Computed values

compound; method; remark; free energy of adsorption with harmonic vibrational contributions at 200 °C and 10 Pa [eV]; free energy of adsorption with harmonic vibrational contributions at 300 °C and 10 Pa [eV]; free energy of adsorption with harmonic vibrational contributions at 400 °C and 10 Pa [eV]
CH2CCH2* on the Si-terminated RhSi(011) surface (MnP structure type, axes b < a < c); r2SCAN+rVV10//rev-vdW-DF2; the same calculation in rev-vdW-DF2 missed its lab check on binding energies; -0.66; -0.38; -0.11
BI3 on the (321) surface of molybdenum; r2SCAN+rVV10//rev-vdW-DF2; "the same calculation in rev-vdW-DF2 missed its lab check on binding energies; an adsorbate has partly split; some starts fell apart, so it may be short-lived"; -1.47; -1.22; -0.98
HCl adsorbed on Al/Ni-terminated NiAl(110); optB88-vdW//rev-vdW-DF2; the same calculation in rev-vdW-DF2 missed its lab check on binding energies; 0.67; 0.86; 1.04
CH2NH on the (110) surface of tungsten; r2SCAN+rVV10//rev-vdW-DF2; the same calculation in rev-vdW-DF2 missed its lab check on binding energies; -1.88; -1.61; -1.34
CoF2 adsorbed on Si-terminated CoSi2(111); RPBE//rev-vdW-DF2; "the same calculation in rev-vdW-DF2 missed its lab check on binding energies; some starts fell apart, so it may be short-lived"; -0.89; -0.63; -0.38
CH3CH(CH3)NCH2(ads) on the mixed Ni–Si termination of NiSi(010) (unit cell edges b < a < c); RPBE//rev-vdW-DF2; the same calculation in rev-vdW-DF2 missed its lab check on binding energies; 0.07; 0.36; 0.64
Al(C2H5)Cl2 on the mixed aluminum/scandium-terminated Al3Sc (111) surface; r2SCAN+rVV10//rev-vdW-DF2; the same calculation in rev-vdW-DF2 missed its lab check on binding energies; -0.54; -0.28; -0.02
CH3C(CH2)CH3 adsorbed on Ru(10-11); r2SCAN+rVV10//rev-vdW-DF2; the same calculation in rev-vdW-DF2 missed its lab check on binding energies; -0.63; -0.37; -0.10
NbF4 adsorbed on Si-terminated NbSi2(10-12); rev-vdW-DF2; "this method missed its lab check on binding energies; some starts fell apart, so it may be short-lived"; -0.80; -0.53; -0.26
CH2CCH2 adsorbate on Ni-terminated δ-Ni2Si(100) (lattice axes b < a < c); r2SCAN+rVV10//rev-vdW-DF2; the same calculation in rev-vdW-DF2 missed its lab check on binding energies; -0.67; -0.41; -0.15
Sc(N(CH3)2)3 adsorbed on Sc/Si-terminated ScSi(010) (axes c < a < b); r2SCAN+rVV10//rev-vdW-DF2; "the same calculation in rev-vdW-DF2 missed its lab check on binding energies; the program warned about an electronic state"; -2.53; -2.21; -1.90
adsorbed CH2CHCCH on β-phase Mo2N(001) with a mixed Mo–N termination; r2SCAN+rVV10//rev-vdW-DF2; "the same calculation in rev-vdW-DF2 missed its lab check on binding energies; the program warned about an electronic state"; -2.55; -2.24; -1.94
CO2 on the mixed aluminum/cobalt-terminated CoAl (110) surface; r2SCAN+rVV10//rev-vdW-DF2; "the same calculation in rev-vdW-DF2 missed its lab check on binding energies; the slab's lower magnetic state isn't used"; 0.15; 0.40; 0.65
SiF2 adsorbed on the (110) facet of Mo3Si with Si as the terminating layer; RPBE//rev-vdW-DF2; the same calculation in rev-vdW-DF2 missed its lab check on binding energies; -0.27; -0.02; 0.22
CH3NC(CH3)NCO on the (111) surface of copper; rev-vdW-DF2; this method missed its lab check on binding energies; 0.18; 0.47; 0.75
SiH4 on the mixed silicon/titanium-terminated Ti5Si3 (0001) surface; RPBE//rev-vdW-DF2; "the same calculation in rev-vdW-DF2 missed its lab check on binding energies; its magnetic state may differ from rev-vdW-DF2's; the program warned about an electronic state"; -0.48; -0.23; 0.01
SiCl3F* on Si-terminated t-MoSi2(112); r2SCAN+rVV10//rev-vdW-DF2; the same calculation in rev-vdW-DF2 missed its lab check on binding energies; 0.81; 1.04; 1.28
SiCl3N(C(CH3)(NCH(CH3)2))(CH(CH3)2) adsorbed on Co/Si-terminated CoSi(100); r2SCAN+rVV10//rev-vdW-DF2; "the same calculation in rev-vdW-DF2 missed its lab check on binding energies; a lower, chelated state may have been missed; the slab's lower magnetic state isn't used"; 0.30; 0.60; 0.89
AlH(N(CH3)2)2 adsorbed on Al-terminated RuAl(100); RPBE//rev-vdW-DF2; the same calculation in rev-vdW-DF2 missed its lab check on binding energies; -0.36; -0.03; 0.29
H2 on the mixed nitrogen/titanium-terminated TiN (100) surface; r2SCAN+rVV10//rev-vdW-DF2; the same calculation in rev-vdW-DF2 missed its lab check on binding energies; 0.74; 0.91; 1.09
TiBr4(ads) on TiSi(210) (Si-term., b < c < a); r2SCAN+rVV10//rev-vdW-DF2; the same calculation in rev-vdW-DF2 missed its lab check on binding energies; -1.14; -0.87; -0.60
C2H2 on the (0001) surface of cobalt; optB88-vdW//rev-vdW-DF2; the same calculation in rev-vdW-DF2 missed its lab check on binding energies; -1.53; -1.28; -1.02
c-CH2CH2CH2CHCH on IrAl(110) with mixed Al/Ir termination; optB88-vdW//rev-vdW-DF2; the same calculation in rev-vdW-DF2 missed its lab check on binding energies; 0.04; 0.32; 0.60
CO2 adsorbed on Hf/N-terminated HfN(100); rev-vdW-DF2; "this method missed its lab check on binding energies; the program warned about an electronic state"; -0.54; -0.30; -0.06